Simulation summary

Within r2SCAN meta-GGA, an O atom (bonded to 2 Ga and 1 Zn; 2.88 Å from the defect) at an O vacancy holding one H (charge -1; as H on metal; the missing O was bonded to 4 In; nearest metals In at 1.9 Å, In at 2.0 Å, In at 2.5 Å, In at 2.7 Å and Ga at 3.6 Å) in low-density amorphous InGaZnO4 (5.53 g/cm³) (remark: such values missed their lab check; a learned potential made the glass; metals trap two of the electrons, and in HSE06 such forms are almost never as stable as charge +1; includes a lasting rearrangement of the glass) is found to have a quadrupole coupling C_Q of ¹⁷O of 5.87 MHz and a field-gradient asymmetry η of 0.35.